Q: What does transition-state theory on optB88-vdW//r²SCAN+rVV10 give for the reaction O-H* + hexyne → O-(hexyne·H)* (hexyne = 3-hexyne) on methylated a-SiO$_2$ representing SiOCH, with surface densities of 2.8 nm⁻² for Si-CH$_3$ and 1.4 nm⁻² for OH (lateral cell area 1.45 nm², under 10 Pa of gas) (remark: r2SCAN+rVV10 missed its lab check on sticking probabilities; one patch of a glass that a learned potential made; the slab may have a lower form)?
A: The log10 of the net rate per site in s⁻¹ at 150 °C, ignoring competing reactions is -11.9, the log10 of the net rate per site in s⁻¹ at 250 °C, ignoring competing reactions is -9.8, the log10 of the net rate per site in s⁻¹ at 350 °C, ignoring competing reactions is -8.4 and the log10 of the net rate per site in s⁻¹ at 450 °C, ignoring competing reactions is -7.3.